[r²SCAN+rVV10] hydroxylated m-HfO2(-111) (2.3 terminal OH and 2.3 μ-OH per nm²), band of the O-H stretch of hydrogen-bonded OH bonded to two Hf (2 modes per cell) at the reacting site before the step O-H* + Si2Cl6 → O-Si(SiCl3)Cl2* + HCl (SiCl3 = trichlorosilyl), cell area 1.3 nm² (remark: such values missed their lab check in r2SCAN+rVV10; rough for a hydrogen-bonded group): anharmonic frequency (Morse estimate) = 2811 cm^-1
[r²SCAN+rVV10] β-Si3N4(0001) with NH2 and NH coverages of 6.0 and 6.0 nm⁻², band of the N-H stretch of hydrogen-bonded NH2 bonded to Si (the higher in wavenumber of 2 such; one mode per cell) at the reacting site before the step N-H* + N-Hf(NH2)3* → (N)2Hf(NH2)2* + NH3 (earlier: HfCl4 binds at N-H and loses Cl as HCl, then NH3 replaces the grafted group's Cl with NH2, releasing HCl (three times)), cell area 1.5 nm² (remark: such values missed their lab check in r2SCAN+rVV10; rough for a hydrogen-bonded group): anharmonic frequency (Morse estimate) = 3154 cm^-1
[r²SCAN+rVV10] a-SiO2 with 4.1 surface OH sites per nm², band of the O-H stretch of hydrogen-bonded OH bonded to Si (the lower in wavenumber of 2 such; one mode per cell) at the reacting site after the step (O)2Hf(NEtMe)2* + H2O → (O)2Hf(NEtMe)(OH)* + HNEtMe (earlier: Hf(NEtMe)4 binds at O-H and loses NEtMe as HNEtMe, then the grafted group loses NEtMe as HNEtMe to another O-H), cell area 1.5 nm² (remark: such values missed their lab check in r2SCAN+rVV10; one small patch, and a learned potential made the glass; the product may have lower forms; rough for a hydrogen-bonded group): anharmonic frequency (Morse estimate) = 3057 cm^-1